Computed values

Formula, Space group, System, Theory, Volume [Å³ per atom]
V4Mn3Al, R3m, no spin, DFT (r2SCAN), 12
orthorhombic CdIn2SiN4, #31, -, DFT (r2SCAN), 14
hexagonal WSi, #187, -, DFT (r2SCAN), 15
cubic RhPTe, #198, -, DFT (r2SCAN), 19
tetragonal ScTiRuRh, #99, -, DFT (r2SCAN), 15
cubic ScZr3Os4, #229, -, DFT (PBEsol), 17
ZrWGe, P4/nmm, -, DFT (r2SCAN), 18
tetragonal InPCl8, #82, -, r²SCAN+rVV10, 30